First-principles data

BaGa2Ge2O8 [P21/c]
functional: BLYP
remark: of the electrons alone, at long wavelengths
refractive index n: 1.74
birefringence Δn: 0.0275

antifluorite Mg2Ge [Fm-3m]
functional: MS2
cell volume per atom: 21 Å3/atom